Computed values

MS-PBEl predicts that IrNi3Se8 (P-3m1, No. 164) has a density of states N(E) averaged over approximately EF ± 0.4 eV of 0.395 states/eV per atom.
r2SCAN+SOC gives a Sn substitutional on Ge (Sn_Ge) (next to 4 Ge and 4 Hf) in AgGe2Hf (P4/nmm, No. 129) (1-in-16 replacement) a density of states N(E) averaged over approximately EF ± 0.4 eV of 0.373 states/eV per atom.
r2SCAN+D3(BJ) predicts that Y2Ir3PtSi4 (P-4m2) has a density of states N(E) averaged over approximately EF ± 0.4 eV of 0.404 states/eV per atom.
DFT-PBEsol predicts that a neutral Pd vacancy (site 2 of 4) in Y2TiPd9 (P4/mmm) (24-atom cell) has a density of states N(E) averaged over approximately EF ± 0.4 eV of 0.469 states/eV per atom.
hybrid DFT (HSE06) predicts that a neutral Ag vacancy (V_Ag) in AgBa4Zn3 (Pmm2, No. 25) (periodic cell with 32 atoms) has a density of states N(E) averaged over approximately EF ± 0.4 eV of 0.845 states/eV per atom.
vdW-DF-C09 gives a Co substitutional on Pt (Co_Pt) in MnPt2Sn4 (R-3m, No. 166) (1-in-8 replacement) a density of states N(E) averaged over approximately EF ± 0.4 eV of 0.421 states/eV per atom, a spin polarization ratio near the Fermi energy of -12.44 %, a total spin magnetic moment of the cell of 14.14 μB and a maximum local spin moment of 3.563 μB.
BLYP predicts that Al2AsIn2N3 (Pm, No. 6) has a density of states N(E) averaged over approximately EF ± 0.4 eV of 0.110 states/eV per atom.
DFT-PBEsol gives a neutral Mn vacancy (V_Mn) in Mn2Ti (Fd-3m, No. 227) (periodic cell with 24 atoms) a density of states N(E) averaged over approximately EF ± 0.4 eV of 1.262 states/eV per atom, a total spin magnetic moment of the cell of 0.000 μB and a maximum local spin moment of 0.000 μB.
BEEF-vdW gives GaNiV (I4mm, No. 107) a density of states N(E) averaged over approximately EF ± 0.4 eV of 0.763 states/eV per atom.
hybrid DFT (HSE06) predicts that Co substituting for Rh in Ca2LaRh (Cmcm) (1 in 6) has a density of states N(E) averaged over approximately EF ± 0.4 eV of 0.609 states/eV per atom.
DFT (LDA) gives a neutral Ir vacancy in TaRu3IrCo3 (P-4m2) (32-atom cell) a density of states N(E) averaged over approximately EF ± 0.4 eV of 1.305 states/eV per atom.
DFT (LDA) predicts that a neutral Sr vacancy (V_Sr) in Ge3RhSr (I4mm, No. 107) (periodic cell with 25 atoms) has a density of states N(E) averaged over approximately EF ± 0.4 eV of 0.471 states/eV per atom.